Task: estimate the PBEsol on HSE06 geometries result for Ga-site Ir in GaN (gallium nitride) (charge -1, spin 3/2, about C3v symmetry, nucleus: Ga with 4 N at 1.90 to 1.97 Å, 3.15 Å from the atom with the most spin, mean of 3 alike) (remark: the isotropic part lacks core polarization).
Answer: ⁶⁹Ga isotropic hyperfine coupling 16.2 MHz and dipolar hyperfine coupling T(⁶⁹Ga) (A∥ = A_iso + 2T) -0.98 MHz

Task: estimate the HSE06 result for S on O's site in β-Ga2O3 in C2/m (charge +1, spin 1/2, on the O site with 3 Ga at a mean 1.91 Å, about C1 symmetry, nucleus: Ga with 6 O at 1.92 to 2.06 Å, 3.25 Å from the atom with the most spin) (remark: this charge is never the stable one; the isotropic part lacks core polarization).
Answer: ⁶⁹Ga isotropic hyperfine coupling -23.1 MHz and dipolar hyperfine coupling T(⁶⁹Ga) (A∥ = A_iso + 2T) -0.37 MHz